GGA-PBEsol gives a 2D slab of ordered Al0.75Ga0.25Te an electron affinity of 3.51 eV.
Experimentally, HgTe (F-43m) has an electron affinity of 5.5 eV. GGA-PBEsol predicts that a cubic HgTe(110) slab in #216 (4.6 Å film) has an electron affinity of 3.68 eV.
GGA-PBE predicts that a slab model of the (100) surface of AlKF4 (about 7 Å thick (on the ordered crystal's own axes), with Br for the outermost F) has an electron affinity of 2.59 eV.
As measured, Cu2O (cuprite, Pn-3m) has an electron affinity of 3.1 eV (300 K, approximate). DFT-LDA gives a (111) slab of cuprite (Cu2O) (12.1 Å film) an electron affinity of 4.47 eV.
HSE predicts that a 2D slab of ordered HfSTe0.75Se0.25 has an electron affinity of 4.91 eV.
GGA-PBEsol gives an antifluorite Li2Te(110) slab in #225 (11.5 Å film) an electron affinity of 2.56 eV.
Experiment gives ZnTe (cubic, F-43m) an electron affinity of 3.5 eV. PBE+D3(BJ) gives a ZnTe(110) slab in #216 (19.3 Å film) an electron affinity of 3.50 eV.
GGA-PBE gives an ordered Ga0.5Al0.5Sb(11-20) slab in #160 (8.8 Å film) an electron affinity of 3.98 eV.
r²SCAN predicts that the (100) surface of Ga2BAsSb2 in Imm2 (7.9 Å film) has an electron affinity of 4.33 eV.
r2SCAN0 predicts that a 2D slab of WZnO4 in #15 (1 layer) has an electron affinity of 3.38 eV.
As measured, SiO2 (amorphous) has an electron affinity of 0.9 eV (300 K, approximate). PBE+D3(BJ) gives the (001) surface of stishovite (SiO2) in P42/mnm (4.0 Å film) an electron affinity of 5.01 eV.
PBE+D3 gives the (11-20) surface of Cd3ZnS2Se2 in R3m (6.2 Å film) an electron affinity of 3.81 eV.